- H4SnNCl3 [R3], at 4.5 GPa: rVV10 (remark: without LO-TO splitting) maximum zone-center phonon frequency (no LO-TO splitting) 3299 cm-1
- MgMnP [P4/nmm, #129]: PBEsol volume 14.1 Å^3/atom
- TiV [Imma]: PBEsol+DMFT largest screened d-shell local moment in the paramagnetic phase 0.421 μ_B, maximum equal-time d-shell moment 1.953 μ_B, quasi-particle mass in units of the bare band mass 1.323
- LaRhNiGa<sub>2</sub> [I-4m2, #119]: PBEsol C<sub>33</sub> 144.1 GPa, C<sub>44</sub> 51.43 GPa, directionally averaged bare plasma frequency 4.420 eV, free-carrier plasma energy in the ab plane 3.521 eV, intraband plasma energy for polarisation parallel to the c axis 5.815 eV, ⟨ρλ⟩ (orientational average) 12.29 10⁻¹⁶ Ω m²
- AgCdGaSe3 [Cm]: PBEsol ΔH<sub>f</sub> -0.44 eV atom⁻¹
- Mg<sub>2</sub>TaN<sub>3</sub> [C2/m, #12]: PBEsol speed of sound (longitudinal, polycrystalline) 7.270 km/s, speed of sound (shear waves, polycrystal) 4.431 km/s, Debye temperature from elastic constants 668.9 K
- Ta<sub>2</sub>NiAl<sub>3</sub> [P6<sub>3</sub>/mmc, #194]: PET-OMat-S (machine-learned potential) softest optical mode frequency at q = 0 (negative if unstable) 101.2 cm-1
- Ga<sub>3</sub>N<sub>2</sub>P [I-4m2, #119]: PET-OMAD-S (machine-learned potential) (remark: without LO-TO splitting) maximum zone-center phonon frequency (no LO-TO splitting) 569 cm-1